formula & symmetry & system & functional & remark & result \\
\hline
trigonal Al$_6$Cu$_2$CoRh & P3m1 & - & hybrid DFT (HSE06) & - & density of states N(E) averaged over approximately E$_{F}$ ± 0.4 eV 0.233 states/eV per atom \\
HfPt$_{2}$NiSi$_{4}$ & Pm & Pd atom occupying a Pt lattice site (9-fold site), 1/8 substitution & DFT (r2SCAN) & - & density of states N(E) averaged over approximately E$_{F}$ ± 0.4 eV 0.330 states/eV per atom \\
BaRhPtIn2 & P4/nmm & - & DFT (PBEsol) & - & density of states N(E) averaged over approximately E$_{F}$ ± 0.4 eV 0.477 states/eV per atom \\
La4SbTe7 & P-4m2 & neutral Te vacancy (site 5 of 5), 24-atom cell & WC & - & density of states N(E) averaged over approximately E$_{F}$ ± 0.4 eV 0.326 states/eV per atom \\
Mg2PdAu4Zn & P4/mmm & neutral Zn-on-Mg antisite (next to 8 Au and 4 Zn), 32-atom cell & DFT (PBEsol) & - & density of states N(E) averaged over approximately E$_{F}$ ± 0.4 eV 0.300 states/eV per atom \\
TiAl2 & I41/amd & Pd substituting for Al (next to 8 Al and 4 Ti), 6.25% Pd & DFT (r2SCAN) & - & density of states N(E) averaged over approximately E$_{F}$ ± 0.4 eV 0.442 states/eV per atom \\
SiSn & I$\bar{4}$m2 & Mg atom occupying a Sn lattice site (next to 4 Sn), 1/25 substitution & DFT (r2SCAN) & - & density of states N(E) averaged over approximately E$_{F}$ ± 0.4 eV 0.128 states/eV per atom \\
Ag$_{5}$In$_{2}$Sn & Pmmm & neutral Ag-on-Sn antisite defect, supercell of 32 atoms & DFT (LDA) & doubtful: the k-mesh, or the interpolation on it, may be too coarse & density of states N(E) averaged over approximately E$_{F}$ ± 0.4 eV 0.318 states/eV per atom \\
La$_{4}$AgZn$_{3}$ & P4/mmm & Mg atom occupying an Ag lattice site, 1/4 substitution & r2SCAN+D3(BJ)-ATM+SOC & - & density of states N(E) averaged over approximately E$_{F}$ ± 0.4 eV 0.901 states/eV per atom \\
InB$_{4}$Sb$_{5}$ & Cm & neutral interstitial Li atom, supercell of 30 atoms & hybrid DFT (HSE06) & - & density of states N(E) averaged over approximately E$_{F}$ ± 0.4 eV 0.158 states/eV per atom \\
La$_{3}$InGa & Fmmm & - & DFT (r2SCAN) & - & density of states N(E) averaged over approximately E$_{F}$ ± 0.4 eV 0.809 states/eV per atom \\
NbWCo$_{4}$ & F$\bar{4}$3m & - & hybrid DFT (HSE06) & - & density of states N(E) averaged over approximately E$_{F}$ ± 0.4 eV 0.538 states/eV per atom; DOS spin polarization near E$_{F}$ 11.12 %; largest on-site spin moment 2.017 μB \\
Fe$_{3}$Pt$_{4}$Ni$_{2}$ & C2/m & - & DFT (PBEsol) & - & density of states N(E) averaged over approximately E$_{F}$ ± 0.4 eV 0.976 states/eV per atom; DOS spin polarization near E$_{F}$ -27.97 %; largest on-site spin moment 2.975 μB \\
Ca$_{2}$HfZrSb$_{4}$ & P2/m & - & AM05 & - & density of states N(E) averaged over approximately E$_{F}$ ± 0.4 eV 0.282 states/eV per atom \\
CaIrO$_{3}$ & P6$_{3}$22 & Sb atom occupying an Ir lattice site, 1/6 substitution & hybrid DFT (HSE06) & - & density of states N(E) averaged over approximately E$_{F}$ ± 0.4 eV 0.373 states/eV per atom \\
Sr$_{3}$TiAl$_{2}$O$_{9}$ & P$\bar{3}$m1 & neutral Al vacancy, supercell of 45 atoms & optB88-vdW & - & density of states N(E) averaged over approximately E$_{F}$ ± 0.4 eV 0.720 states/eV per atom \\
LaTi$_{2}$AlO$_{6}$ & Pmc2$_{1}$ & neutral O vacancy (site 1 of 4), supercell of 40 atoms & BEEF-vdW & - & density of states N(E) averaged over approximately E$_{F}$ ± 0.4 eV 0.518 states/eV per atom \\
Ta3W2 & I4/mmm & Nb substituting for W, 1 in 10 & HSE12s & - & density of states N(E) averaged over approximately E$_{F}$ ± 0.4 eV 0.828 states/eV per atom \\
Sr$_{3}$Ag$_{2}$Zn$_{2}$P$_{4}$ & P$\bar{3}$m1 & Se atom occupying a P lattice site (4-fold site), 1/16 substitution & DFT (PBEsol) & - & density of states N(E) averaged over approximately E$_{F}$ ± 0.4 eV 0.167 states/eV per atom \\
Co$_{3}$CuAu$_{5}$In$_{6}$ & P31m & middle pair & DFT (r2SCAN) & - & density of states N(E) averaged over approximately E$_{F}$ ± 0.4 eV 0.440 states/eV per atom; DOS spin polarization near E$_{F}$ -40.09 %; largest on-site spin moment 1.829 μB \\
VW$_{4}$CN$_{4}$ & P3m1 & - & SOGGA & - & density of states N(E) averaged over approximately E$_{F}$ ± 0.4 eV 0.407 states/eV per atom \\
Th3P4-type La$_{3}$Te$_{4}$ & - & neutral Te vacancy, supercell of 28 atoms & SOGGA & - & density of states N(E) averaged over approximately E$_{F}$ ± 0.4 eV 0.784 states/eV per atom \\
TiAl3 & I4/mmm & Re substituting for Ti (site 1 of 2), 12.5% Re & revTPSS & - & density of states N(E) averaged over approximately E$_{F}$ ± 0.4 eV 0.439 states/eV per atom \\
La$_{2}$RuPt$_{3}$As$_{4}$ & P$\bar{4}$m2 & neutral La vacancy, supercell of 30 atoms & SCAN+rVV10 & - & density of states N(E) averaged over approximately E$_{F}$ ± 0.4 eV 0.519 states/eV per atom \\
Ti2Rh8Zn3InGa2 & I4/mmm & - & SG4 & - & density of states N(E) averaged over approximately E$_{F}$ ± 0.4 eV 0.260 states/eV per atom \\
1T-SiTe$_{2}$ & P$\bar{3}$m1 & - & r2SCAN+D3(BJ) & doubtful & density of states N(E) averaged over approximately E$_{F}$ ± 0.4 eV 0.348 states/eV per atom \\
C15 YbIr$_{2}$ & - & neutral Ir vacancy, supercell of 24 atoms & MGGAC & - & density of states N(E) averaged over approximately E$_{F}$ ± 0.4 eV 0.704 states/eV per atom \\
Pd$_{5}$Au$_{2}$Cu & Pbam & - & HISS & - & density of states N(E) averaged over approximately E$_{F}$ ± 0.4 eV 0.466 states/eV per atom \\
hexagonal Mn$_{3}$Ge & P6$_{3}$/mmc & Ir atom occupying a Ge lattice site, 1/6 substitution & hybrid DFT (HSE06) & - & density of states N(E) averaged over approximately E$_{F}$ ± 0.4 eV 0.445 states/eV per atom; DOS spin polarization near E$_{F}$ -39.40 %; net spin magnetic moment per cell 71.45 μB; largest on-site spin moment 4.063 μB \\
MgLaPtGe2 & I-4m2 & neutral Ge vacancy, 25-atom cell & DFT (PBEsol) & - & density of states N(E) averaged over approximately E$_{F}$ ± 0.4 eV 0.403 states/eV per atom \\
Sc$_{4}$Ru$_{2}$NiGa & R$\bar{3}$m & neutral Sc-on-Ni antisite defect, supercell of 32 atoms & DFT (r2SCAN) & - & density of states N(E) averaged over approximately E$_{F}$ ± 0.4 eV 0.557 states/eV per atom \\
Pd$_{3}$Pb$_{2}$Te$_{2}$ & Pmmn & neutral Pd vacancy (10-fold site), supercell of 28 atoms & DFT (PBEsol) & - & density of states N(E) averaged over approximately E$_{F}$ ± 0.4 eV 0.339 states/eV per atom \\